According to PBEsol, rhombohedral ordered AlAs0.5P0.5 (R3m) ((11-20) biaxial strain, ε = +1.5%) has a lowest optical phonon frequency at Γ (imaginary shown as negative) of 62.52 cm-1, an orientationally averaged electronic relative permittivity ε_r,∞ of 9.002 and a mean long-wavelength refractive index of 3.000.

According to PBEsol, Y4As2Te3 (P-6m2) has a volume per atom of 30 Å³ per atom.